First-principles data

Formula, Case, Method, "Mean bond length d_N–Si from the defect N to its 3 nearest Si atoms (64-atom host supercell, 1×1×1 k-mesh) [Å]", "Al–N bond length at the defect (64-site supercell, single k-point) [Å]"
Si, "(Al_Si + N_Si) complex, 0 charge state, C_3v configuration", PBEsol at r2SCAN's lattice, 1.974, 2.106